Calculated properties

compound  symmetry  system  theory  result  experiment
Ni4AuAl3  P4/mmm  neutral Ni vacancy, 32-atom cell  r²SCAN  density of states within about 0.4 eV of the Fermi level 0.454 states/eV per atom  -
monoclinic CrPS$_3$Te  C2/m, #12  2D sheet, 1-layer  r2SCAN+rVV10  electron affinity 5.08 eV  -
moissanite-6H (silicon carbide)  -  Ge-on-C substitution (Ge$_\text{C}$) (site 3 of 3), sublattice concentration 1/24  DD-PBE0  calculated widest gap near the Fermi level 1.141 eV; calculated gap between filled and empty levels 1.141 eV  undoped SiC (6H, P63mc): band gap = 2.86 eV (300 K)
rhombohedral CaIrO$_6$Sr$_3$  R$\bar{3}$c, #167  N-on-O substitution (N$_\text{O}$), sublattice concentration 1/24  GGA-PBEsol  net spin moment of the cell 1 μB; largest spin moment on one atom 0.524 μB  -
tetragonal EuGa$_4$ (100)  I4/mmm, #139  d$_{slab}$ = 8.6 Å  r²SCAN  density of states within about 0.2 eV of the Fermi level 0.608 states/eV per atom; spin polarisation near the Fermi level 28.23 %; largest spin moment on one atom 6.920 μB  -
tetragonal CoFeMnNi (100)  I$\bar{4}$m2, #119  d$_{slab}$ = 6.9 Å  HSEsol  density of states within about 0.2 eV of the Fermi level 0.269 states/eV per atom; spin polarisation near the Fermi level -23.78 %; largest spin moment on one atom 4.137 μB  -
tetragonal O$_6$V$_2$W (001)  P4$_2$/mnm, #136  d$_{slab}$ = 8.6 Å  HSE  net moment 0.44 μB per atom  -
cubic ordered Hf$_{0.5}$Ti$_{0.5}$Ni$_2$  F$\bar{4}$3m, #216  neutral Ti on the Ni site (Ti$_\text{Ni}$), 24-atom supercell  MS0  density of states within about 0.4 eV of the Fermi level 0.937 states/eV per atom  -